{"formula": "ZnCd₄S₂Se₃", "sg": "R3m", "case": "+2% biaxial strain in the (0001) plane", "xc": "DFT-r2SCAN", "lowest zone-centre optic mode frequency (negative when imaginary) [cm⁻¹]": 26.30}
{"formula": "AlB₄P₄Sb", "sg": "I4̄", "xc": "DFT-PBEsol", "transverse elastic wave velocity in the polycrystal [km/s]": 5.290, "elastic Debye temperature θD [K]": 717.2}
{"formula": "MgCdZn₂O₄", "sg": "I4̄m2", "xc": "DFT-PBEsol", "remark": "without LO-TO splitting", "highest Γ-point phonon frequency [cm⁻¹]": 508}
{"formula": "ZrIn2Al", "sg": "I4/mmm", "case": "on the lattice of ZrIn2Ga", "xc": "DFT-PBEsol", "density of states N(E) averaged over approximately EF ± 0.2 eV [states/eV per atom]": 0.321, "mean Fermi velocity ⟨vF⟩ [10⁵ m/s]": 6.589, "isotropically averaged Drude plasma energy [eV]": 4.572, "in-plane Drude plasma frequency [eV]": 4.721, "ħω_p,c [eV]": 4.258, "ρ0λ averaged over transport directions [10⁻¹⁶ Ω m²]": 18.00}
{"formula": "BaSr₂CaTe₄", "sg": "P2/m", "case": "+0.5% biaxial strain in the (100) plane", "xc": "DFT-r2SCAN", "V/N [Å3/atom]": 38}
{"formula": "ZnB₂SiO₆", "sg": "R3̄", "xc": "DFT-HSE06", "remark": "without LO-TO splitting", "highest Γ-point phonon frequency [cm⁻¹]": 1283}
{"formula": "ZrCu₂Ge", "sg": "Fm3̄m", "xc": "DFT-HSE06", "formation energy per atom [eV/atom]": -0.1}
{"formula": "TiWRuC", "sg": "P-6m2", "xc": "DFT-PBEsol", "V/N [Å3/atom]": 12}